Crystal, Symmetry, Theory, Result
CsYP2Se7, C2, r²SCAN+rVV10, principal component of the electric field gradient at the phosphorus site 2.63 ×10²¹ V/m²; phosphorus electric field gradient (EFG) asymmetry parameter 0.10
ScSi4B18C, "C2/m, #12", r2SCAN, principal component of the electric field gradient at the scandium site 1.71 ×10²¹ V/m²; scandium electric field gradient (EFG) asymmetry parameter 0.30; abs(C_Q) for Sc 9.10 MHz; highest Sc NQR frequency 1.93 MHz; principal component of the electric field gradient at the carbon site 1.62 ×10²¹ V/m²; carbon electric field gradient (EFG) asymmetry parameter 0.02